Computed values

Q: What does PET-OMAD-S (machine-learned potential) give for YCuAsP (P4/nmm)?
A: The bulk modulus K is 104 GPa.

Task: estimate the LDA result for hcp Au (P63/mmc).
Answer: electronic DOS in a window of about ±0.2 eV centered on the Fermi energy 0.300 states/eV per atom and Fermi-surface average of vF 12.85 10⁵ m/s

Q: What does PBE give for zinc-blende GaSb (F-43m)?
A: The bulk modulus K is 44 GPa.
Experimentally, GaSb (F-43m) has a bulk modulus of 56.4 GPa (single crystal, 298 K, from single-crystal elastic constants).

Task: estimate the PBE+D3(BJ) result for Sb2Te3 (R-3m).
Answer: E_form -0.12 eV per atom
In experiments on it, the formation enthalpy is -56.5 kJ/mol, or -0.117 eV/atom (rhombohedral, 298 K).

Q: What does r2SCAN give for In2GaTe2Se (P3m1)?
A: The electronic DOS in a window of about ±0.4 eV centered on the Fermi energy is 0.362 states/eV per atom.

Q: What does PBEsol give for the (10-10) surface of InAlO3 (P6_3/mmc) (8.5 Å thick layer)?
A: The ionization potential (IP) is 5.77 eV.

Task: estimate the PBEsol result for the point defect V_N× (next to 1 In and 5 Y) in Y2InN3 (I4/mmm) (vs. pure elements, 30 atoms/cell) (remark: doubtful).
Answer: E_form 2.91 eV

Q: What does rVV10 give for a 2D slab of PbO (P4/nmm) (N = 2 layers)?
A: The cleaving energy is 0.46 J m-2.